{"compound": "hexagonal YAuS₂", "space_group": "P6₃/mmc, no. 194", "method": "r²SCAN+rVV10 shifted to the HSE06 gap", "direct absorption onset at α = 1 μm⁻¹ [eV]": 3.48, "theoretical onset–gap separation (E_onset − E_gap) [eV]": 0.89, "direct absorption onset at α = 10 μm⁻¹ [eV]": 3.55, "direct absorption coefficient at 589 nm [per μm]": 0.00, "ideal solar cell efficiency η (thickness L = 0.5 μm, direct absorption) [%]": 1.0}
{"compound": "monoclinic SrInF₅", "space_group": "C2/c, no. 15", "method": "r²SCAN shifted to the HSE06 gap", "direct absorption onset at α = 1 μm⁻¹ [eV]": 6.96, "theoretical onset–gap separation (E_onset − E_gap) [eV]": 0.11, "direct absorption onset at α = 10 μm⁻¹ [eV]": 7.57, "direct absorption coefficient at 589 nm [per μm]": 0.00, "ideal solar cell efficiency η (thickness L = 0.5 μm, direct absorption) [%]": 0.0}
{"compound": "trigonal Rb₃Y(BO₃)₂", "space_group": "P3̄m1, no. 164", "method": "r²SCAN shifted to the HSE06 gap", "direct absorption onset at α = 1 μm⁻¹ [eV]": 5.48, "theoretical onset–gap separation (E_onset − E_gap) [eV]": 1.12, "direct absorption onset at α = 10 μm⁻¹ [eV]": 7.08, "direct absorption coefficient at 589 nm [per μm]": 0.00, "ideal solar cell efficiency η (thickness L = 0.5 μm, direct absorption) [%]": 0.0}
{"compound": "orthorhombic CrF₃", "space_group": "Pnma, no. 62", "method": "r²SCAN+U shifted to the HSE06 gap", "direct absorption onset at α = 1 μm⁻¹ [eV]": 5.42, "theoretical onset–gap separation (E_onset − E_gap) [eV]": 0.21, "direct absorption onset at α = 10 μm⁻¹ [eV]": 6.84, "direct absorption coefficient at 589 nm [per μm]": 0.00, "ideal solar cell efficiency η (thickness L = 0.5 μm, direct absorption) [%]": 0.0}
{"compound": "orthorhombic Li₃IO₄", "space_group": "Pmn2₁, no. 31", "method": "r²SCAN shifted to the HSE06 gap", "direct absorption onset at α = 1 μm⁻¹ [eV]": 4.87, "theoretical onset–gap separation (E_onset − E_gap) [eV]": 0.19, "direct absorption onset at α = 10 μm⁻¹ [eV]": 4.89, "direct absorption coefficient at 589 nm [per μm]": 0.00, "ideal solar cell efficiency η (thickness L = 0.5 μm, direct absorption) [%]": 0.0}
{"compound": "monoclinic LaTa₃O₉", "space_group": "P2₁/m, no. 11", "method": "r²SCAN shifted to the HSE06 gap", "direct absorption onset at α = 1 μm⁻¹ [eV]": 4.91, "theoretical onset–gap separation (E_onset − E_gap) [eV]": 0.22, "direct absorption onset at α = 10 μm⁻¹ [eV]": 5.09, "direct absorption coefficient at 589 nm [per μm]": 0.00, "ideal solar cell efficiency η (thickness L = 0.5 μm, direct absorption) [%]": 0.0}
{"compound": "triclinic C₂₆H₁₆N₆", "space_group": "P1̄, no. 2", "method": "r²SCAN+rVV10 shifted to the HSE06 gap", "direct absorption onset at α = 1 μm⁻¹ [eV]": 2.80, "theoretical onset–gap separation (E_onset − E_gap) [eV]": 0.03, "direct absorption onset at α = 10 μm⁻¹ [eV]": 4.16, "direct absorption coefficient at 589 nm [per μm]": 0.00, "ideal solar cell efficiency η (thickness L = 0.5 μm, direct absorption) [%]": 5.5}
{"compound": "triclinic C₁₀H₁₃BrO₄S", "space_group": "P1̄, no. 2", "method": "r²SCAN+rVV10 shifted to the HSE06 gap", "direct absorption onset at α = 1 μm⁻¹ [eV]": 4.90, "theoretical onset–gap separation (E_onset − E_gap) [eV]": 0.01, "direct absorption onset at α = 10 μm⁻¹ [eV]": 4.94, "direct absorption coefficient at 589 nm [per μm]": 0.00, "ideal solar cell efficiency η (thickness L = 0.5 μm, direct absorption) [%]": 0.0}